At the optB88-vdW//r²SCAN+rVV10 level, the reaction HfCl4 → HfCl3* + Cl* at a full inhibitor layer of butyltrihydroxysilane (bound by Si(nBu)(OH)3 → SiC4H11O3* + ½ H2; 5.1 per nm²) on clean ruthenium (0001) surface (1.57 nm² supercell) (remark: not checked against measurements; the inhibitors move aside, over an unknown barrier; the top may be a constrained point on the way into the layer; the top of the way in, as none of the reaction's own was located) shows a transition-state energy (relative to the separated reactants) of 0.03 eV and a shift of the transition-state energy by the inhibitor (inhibited less uninhibited surface, each at its best site) of 2.27 eV. According to rev-vdW-DF2//r²SCAN+rVV10, the reaction [C2H3O2]* + CoCp(CO)2 → [C2H3O2]Co(C5H5)(CO)* + CO (CoCp(CO)2 = dicarbonyl(cyclopentadienyl)cobalt) at a full inhibitor layer of acetic acid (bound by AcOH → C2H3O2* + ½ H2; 6.7 per nm²) on clean copper (111) surface (1.48 nm² supercell) (remark: not checked against measurements; its electronic state is in doubt) has a transition-state energy (relative to the separated reactants) of 1.43 eV and an activation barrier (from the adsorbed state) of 1.81 eV. At the rev-vdW-DF2//r²SCAN+rVV10 level, the reaction [C4H9S]* + SiH2(NEt2)2 → NEt2* + [C4H9S]SiH2(NEt2) (SiH2(NEt2)2 = bis(diethylamino)silane) at a full inhibitor layer of butanethiol (bound by BuSH → C4H9S* + ½ H2; 6.1 per nm²) on clean tungsten (110) surface (1.48 nm² supercell) (remark: not checked against measurements; from a constrained structure, not a true saddle) shows a transition-state energy (relative to the separated reactants) of 9.08 eV and an activation barrier (from the adsorbed state) of 9.49 eV. At the optB88-vdW//r²SCAN+rVV10 level, the reaction MoF6 → MoF5* + F* on hydroxylated wurtzite ZnO(0001), with 5.6 bridging OH per nm² (1.08 nm² cell) (remark: r2SCAN+rVV10 missed its lab check on barriers; other bonds change too; the polar slab has an unscreened field) shows a transition-state energy (relative to the separated reactants) of -2.81 eV.